[r2SCAN shifted to the HSE06 gap] AgAl3As2Se2 in P-4m2: ordinary-ray index of refraction at a wavelength of 589 nm = 2.88, refractive index at 589 nm for light polarized along c = 2.86